DFT results

ZnCd3SSe2Te (space group Amm2)
functional: r2SCAN
computed band gap: 0.39 eV

Nb2TaVC4 (space group R-3m)
functional: SG4
formation energy: -0.60 eV/atom

SnCuS2 (space group Pmna)
functional: WC
density of states within about 0.2 eV of the Fermi level: 0.482 states/eV per atom

CuLuSe2 (space group P3m1)
functional: r²SCAN+SOC
volume: 26.5 Å³/atom